First-principles data

1. free-standing (101) slab of tetragonal (P42/nmc) HfO2 with 5 cation layers, indexed with a = 3.6 Å, b = 3.6 Å, c = 5.2 Å, coverage of 4 HF per 45 Å² on each surface: r2SCAN+rVV10 (remark: not checked against measurements; the bare film is only metastable; it may have no barrier to the lower form; only metastable) adsorption energy per HF relative to the bare film (negative if favorable) -1.751 eV
2. Pca2_1 ZrO2 (111) slab in vacuum (10 cation layers), polar axis along c, 4 H2O adsorbed on each surface and 1 H⁺ transferred from the positive to the negative surface per 46 Å² cell: r2SCAN on r2SCAN+rVV10 geometries (remark: not checked against measurements; the bare film is only metastable) E_ads(H2O) per cell vs. the bare slab (negative = favourable) -10.432 eV